Ho5SiSe5 (C2/m) by anisotropic Eliashberg theory in r²SCAN => r2SCAN superconducting critical temperature from the anisotropic Eliashberg equations with any spin–orbit coupling (SOC) correction applied 0.0 K
YZr<sub>2</sub>N<sub>3</sub> (P-3m1), spin-orbit: if heavy by anisotropic Eliashberg theory in r²SCAN => r2SCAN superconducting critical temperature from the anisotropic Eliashberg equations with any spin–orbit coupling (SOC) correction applied 6.4 K
LaMg<sub>11</sub>Rh (C2/m) by anisotropic Eliashberg theory in r²SCAN => r2SCAN superconducting critical temperature from the anisotropic Eliashberg equations with any spin–orbit coupling (SOC) correction applied 0.0 K
Sc2RuZn3 (P63/mmc), spin-orbit: if heavy by anisotropic Eliashberg theory in r²SCAN => r2SCAN superconducting critical temperature from the anisotropic Eliashberg equations with any spin–orbit coupling (SOC) correction applied 3.3 K
ScO (Pmmn) by anisotropic Eliashberg theory in r²SCAN => r2SCAN superconducting critical temperature from the anisotropic Eliashberg equations with any spin–orbit coupling (SOC) correction applied 0.0 K
BaIn<sub>2</sub>Ge<sub>2</sub> (P-3m1) by anisotropic Eliashberg theory in r²SCAN => r2SCAN superconducting critical temperature from the anisotropic Eliashberg equations with any spin–orbit coupling (SOC) correction applied 0.0 K
Sc<sub>5</sub>Co<sub>2</sub> (C2/c) by anisotropic Eliashberg theory in r²SCAN => r2SCAN superconducting critical temperature from the anisotropic Eliashberg equations with any spin–orbit coupling (SOC) correction applied 5.0 K
Ti<sub>3</sub>C<sub>2</sub>N (Immm) by anisotropic Eliashberg theory in r²SCAN => r2SCAN superconducting critical temperature from the anisotropic Eliashberg equations with any spin–orbit coupling (SOC) correction applied 0.6 K
AlB (R3m) by anisotropic Eliashberg theory in r²SCAN => r2SCAN superconducting critical temperature from the anisotropic Eliashberg equations with any spin–orbit coupling (SOC) correction applied 2.4 K
Sc<sub>5</sub>SiSe<sub>4</sub> (I4/m) by anisotropic Eliashberg theory in r²SCAN => r2SCAN superconducting critical temperature from the anisotropic Eliashberg equations with any spin–orbit coupling (SOC) correction applied 0.1 K
LiTi<sub>2</sub>S<sub>4</sub> (C2/m) by anisotropic Eliashberg theory in r²SCAN => r2SCAN superconducting critical temperature from the anisotropic Eliashberg equations with any spin–orbit coupling (SOC) correction applied 0.6 K
HoRhGe (Pnma) by anisotropic Eliashberg theory in r²SCAN => r2SCAN superconducting critical temperature from the anisotropic Eliashberg equations with any spin–orbit coupling (SOC) correction applied 0.2 K
Sc<sub>5</sub>Rh<sub>15</sub>B (P4/mmm) by anisotropic Eliashberg theory in r²SCAN => r2SCAN superconducting critical temperature from the anisotropic Eliashberg equations with any spin–orbit coupling (SOC) correction applied 1.2 K
Nb4GaGeC2 (P-6m2) by anisotropic Eliashberg theory in r²SCAN => r2SCAN superconducting critical temperature from the anisotropic Eliashberg equations with any spin–orbit coupling (SOC) correction applied 0.6 K
MgZr8 (I4/mmm) by anisotropic Eliashberg theory in r²SCAN => r2SCAN superconducting critical temperature from the anisotropic Eliashberg equations with any spin–orbit coupling (SOC) correction applied 5.8 K
LiSc<sub>3</sub>S<sub>4</sub> (Cmmm) by anisotropic Eliashberg theory in r²SCAN => r2SCAN superconducting critical temperature from the anisotropic Eliashberg equations with any spin–orbit coupling (SOC) correction applied 1.1 K
CaNi<sub>5</sub>Si<sub>2</sub> (I4/mmm), spin-orbit: if heavy by anisotropic Eliashberg theory in r²SCAN => r2SCAN superconducting critical temperature from the anisotropic Eliashberg equations with any spin–orbit coupling (SOC) correction applied 0.0 K
Y<sub>4</sub>AlSe<sub>3</sub> (Pm-3m) by anisotropic Eliashberg theory in r²SCAN => r2SCAN superconducting critical temperature from the anisotropic Eliashberg equations with any spin–orbit coupling (SOC) correction applied 0.0 K
Cu<sub>7</sub>Ag (Fm-3m) by anisotropic Eliashberg theory in r²SCAN => r2SCAN superconducting critical temperature from the anisotropic Eliashberg equations with any spin–orbit coupling (SOC) correction applied 0.0 K
Ca<sub>2</sub>ScO<sub>3</sub> (Immm) by anisotropic Eliashberg theory in r²SCAN => r2SCAN superconducting critical temperature from the anisotropic Eliashberg equations with any spin–orbit coupling (SOC) correction applied 0.3 K
SrCu3Si2 (P6/mmm), spin-orbit: if heavy by anisotropic Eliashberg theory in r²SCAN => r2SCAN superconducting critical temperature from the anisotropic Eliashberg equations with any spin–orbit coupling (SOC) correction applied 2.1 K
SrLa<sub>2</sub>Ga<sub>6</sub> (P6/mmm) by anisotropic Eliashberg theory in r²SCAN => r2SCAN superconducting critical temperature from the anisotropic Eliashberg equations with any spin–orbit coupling (SOC) correction applied 2.7 K
ZrNbSi (Pnma) by anisotropic Eliashberg theory in r²SCAN => r2SCAN superconducting critical temperature from the anisotropic Eliashberg equations with any spin–orbit coupling (SOC) correction applied 0.0 K
orthorhombic YPdAl by anisotropic Eliashberg theory in r²SCAN => r2SCAN superconducting critical temperature from the anisotropic Eliashberg equations with any spin–orbit coupling (SOC) correction applied 0.1 K